Relaxed structures from a DFT study of these cases:
- solid Fe(C15H23Si2)2 (C15H23Si2 has SMILES C[Si](C)(C)c1cc([Si](C)(C)C)[c-]2ccccc12); molecular crystal
- gaseous Fe(C15H23Si2)2 (C15H23Si2 has SMILES C[Si](C)(C)c1cc([Si](C)(C)C)[c-]2ccccc12)

They can include metastable forms, forms that only their symmetry keeps from distorting, and reference structures, such as a clean host or a free molecule. Many lattices were held, and may come from another functional.

The crystal (Fe(C15H23Si2)2), relaxed in rev-vdW-DF2 with the lattice free:
{"group": "P2_1/c", "cell": {"a": 19.299, "b": 10.081, "c": 18.626, "beta": 118.68}, "sites": [["C", "4e", 0.012, 0.1477, 0.2639], ["C", "4e", 0.0293, 0.0856, 0.4323], ["C", "4e", 0.0459, 0.5673, 0.446], ["C", "4e", 0.0552, 0.0647, 0.9338], ["C", "4e", 0.1053, 0.6626, 0.4583], ["C", "4e", 0.1246, 0.1063, 0.9314], ["C", "4e", 0.1465, 0.1216, 0.6515], ["C", "4e", 0.1481, 0.2336, 0.9135], ["C", "4e", 0.1502, 0.5296, 0.8813], ["C", "4e", 0.1669, 0.6116, 0.6704], ["C", "4e", 0.1691, 0.2483, 0.1537], ["C", "4e", 0.1741, 0.6259, 0.4589], ["C", "4e", 0.1817, 0.0176, 0.6279], ["C", "4e", 0.1853, 0.0095, 0.9446], ["C", "4e", 0.2215, 0.2104, 0.9134], ["C", "4e", 0.2316, 0.2179, 0.1362], ["C", "4e", 0.2404, 0.0435, 0.6081], ["C", "4e", 0.2475, 0.075, 0.9352], ["C", "4e", 0.2684, 0.176, 0.6139], ["C", "4e", 0.274, 0.0957, 0.143], ["C", "4e", 0.2742, 0.636, 0.3383], ["C", "4e", 0.3221, 0.697, 0.6728], ["C", "4e", 0.3245, 0.5102, 0.8072], ["C", "4e", 0.3351, 0.2296, 0.6077], ["C", "4e", 0.3387, 0.1318, 0.129], ["C", "4e", 0.3705, 0.1175, 0.8792], ["C", "4e", 0.3887, 0.0111, 0.5238], ["C", "4e", 0.4028, 0.5957, 0.5148], ["C", "4e", 0.461, 0.0348, 0.7098], ["C", "4e", 0.4954, 0.2487, 0.6124], ["Fe", "4e", 0.2352, 0.1688, 0.0266], ["H", "4e", 0.0081, 0.1006, 0.0542], ["H", "4e", 0.0085, 0.136, 0.9228], ["H", "4e", 0.0193, 0.5207, 0.9377], ["H", "4e", 0.0251, 0.734, 0.2407], ["H", "4e", 0.0277, 0.5623, 0.2649], ["H", "4e", 0.0291, 0.634, 0.099], ["H", "4e", 0.0414, 0.1695, 0.227], ["H", "4e", 0.0614, 0.1261, 0.4947], ["H", "4e", 0.0952, 0.7332, 0.9671], ["H", "4e", 0.1009, 0.097, 0.6682], ["H", "4e", 0.1147, 0.6192, 0.8532], ["H", "4e", 0.1285, 0.6199, 0.6039], ["H", "4e", 0.1393, 0.5413, 0.6945], ["H", "4e", 0.1418, 0.1699, 0.1722], ["H", "4e", 0.1613, 0.5843, 0.1256], ["H", "4e", 0.1691, 0.7087, 0.6987], ["H", "4e", 0.1843, 0.5077, 0.8492], ["H", "4e", 0.1925, 0.5525, 0.9455], ["H", "4e", 0.2183, 0.7003, 0.4662], ["H", "4e", 0.2252, 0.5893, 0.2842], ["H", "4e", 0.2496, 0.7177, 0.3585], ["H", "4e", 0.2544, 0.2141, 0.4004], ["H", "4e", 0.268, 0.5375, 0.092], ["H", "4e", 0.2909, 0.7198, 0.6068], ["H", "4e", 0.2941, 0.0758, 0.3164], ["H", "4e", 0.3153, 0.679, 0.3192], ["H", "4e", 0.3236, 0.7119, 0.2061], ["H", "4e", 0.3242, 0.1544, 0.8194], ["H", "4e", 0.3264, 0.5899, 0.8485], ["H", "4e", 0.3424, 0.5581, 0.0191], ["H", "4e", 0.3661, 0.0626, 0.4647], ["H", "4e", 0.3742, 0.6611, 0.5403], ["H", "4e", 0.3834, 0.6699, 0.69], ["H", "4e", 0.3837, 0.0629, 0.1325], ["H", "4e", 0.3855, 0.0212, 0.3256], ["H", "4e", 0.3967, 0.2039, 0.9196], ["H", "4e", 0.4161, 0.5327, 0.2099], ["H", "4e", 0.417, 0.0716, 0.8691], ["H", "4e", 0.4401, 0.549, 0.0325], ["H", "4e", 0.4407, 0.6582, 0.4993], ["H", "4e", 0.4414, 0.5266, 0.5634], ["H", "4e", 0.4542, 0.6929, 0.8847], ["H", "4e", 0.471, 0.1894, 0.057], ["H", "4e", 0.48, 0.102, 0.7627], ["H", "4e", 0.4817, 0.6848, 0.334], ["H", "4e", 0.4879, 0.0258, 0.2813], ["Si", "4e", 0.0854, 0.1146, 0.3744], ["Si", "4e", 0.2698, 0.5593, 0.6958], ["Si", "4e", 0.3264, 0.5081, 0.4205], ["Si", "4e", 0.4188, 0.1315, 0.6108]]}

A free molecule (30 C, 1 Fe, 46 H and 4 Si atoms), relaxed in rev-vdW-DF2:
81
pbc="F F F"
H -3.262 -0.934 -3.869
H -4.614 -1.21 -1.8
H 3.312 2.329 -3.099
H 1.121 2.774 -4.186
H -0.794 -1.01 -3.8
H -3.53 -1.534 0.398
H 3.44 1.611 -0.736
H -0.996 2.548 -2.933
H 0.992 -4.053 -3.221
H 2.076 -4.374 -1.848
H 2.752 -4.141 -3.481
H 1.753 0.019 -3.985
H 1.224 -1.499 -4.76
H 2.954 -1.121 -4.643
H 3.928 -0.53 -1.492
H 4.577 -1.998 -2.263
H 3.831 -2.1 -0.653
H -3.06 -3.655 1.671
H -2.36 -4.298 3.176
H -1.563 -4.609 1.613
H 1.018 -3.568 2.842
H 0.236 -3.089 4.365
H 1.184 -1.902 3.445
H -1.502 -0.149 3.657
H -2.456 -1.496 4.319
H -2.97 -0.695 2.816
H 3.061 -1.191 2.206
H 4.004 -0.195 1.076
H 4.353 -0.135 2.82
H 2.629 3.694 2.395
H 3.861 2.966 1.344
H 4.032 2.861 3.113
H 0.801 0.195 4.026
H 2.195 0.999 4.779
H 0.841 1.969 4.155
H -3.421 1.415 -2.291
H -3.161 3.164 -2.528
H -4.659 2.587 -1.773
H -4.856 2.238 1.212
H -3.431 1.756 2.158
H -4.083 0.663 0.91
H -3.606 4.875 0.269
H -1.953 4.88 -0.397
H -2.217 4.495 1.319
H 1.616 -2.018 0.682
H -0.871 1.378 2.119
C -2.748 -1.081 -2.916
C -3.524 -1.233 -1.728
C 2.396 2.203 -2.516
C 1.138 2.464 -3.139
C -1.374 -1.121 -2.882
C -2.925 -1.4 -0.503
C 2.471 1.791 -1.208
C -0.042 2.338 -2.446
C 1.97 -3.8 -2.783
C 1.991 -1.047 -4.111
C 3.759 -1.607 -1.635
C -2.114 -3.855 2.197
C 0.486 -2.746 3.348
C -2.091 -1.037 3.384
C 3.543 -0.21 2.076
C 3.305 2.831 2.285
C 1.457 1.076 3.963
C -3.573 2.407 -1.843
C -3.887 1.716 1.156
C -2.629 4.366 0.306
C 0.711 -1.805 0.114
C -0.372 1.513 1.16
C -0.713 -1.352 -1.64
C -1.502 -1.469 -0.425
C 1.271 1.667 -0.446
C -0.007 1.971 -1.068
C 0.687 -1.544 -1.302
C -0.61 -1.716 0.69
C 1.046 1.342 0.949
C -1.05 1.856 -0.063
Si 2.104 -1.946 -2.462
Si -1.081 -2.292 2.409
Si 2.334 1.215 2.303
Si -2.794 2.539 -0.135
Fe -0.058 0.05 -0.219
